## HfZr2SiO8 (space group C2/m, #12)
MS2 results
electron effective mass: 0.72 m_0

## NaLi2Bi3S6 (space group C2/m), -1.5% biaxial strain in the (010) plane
DFT (PBE) results
energy relative to the unstrained structure: 2.659 meV per atom
average in-plane stress (σxx + σyy)/2 (tensile > 0): -1.281 GPa

## M'-type YTaO4, +2% strain applied along the [010] axis
DFT (PBE) results
remark: doubtful
harmonic mean of the directional hole effective masses: 2.485 m_0

## HfZrO4 (space group Pc, #7), (001)-plane biaxial strain: -0.8%
CHGNet 0.3.0 (machine-learned potential) results
average volume per atom: 11.4 Å3/atom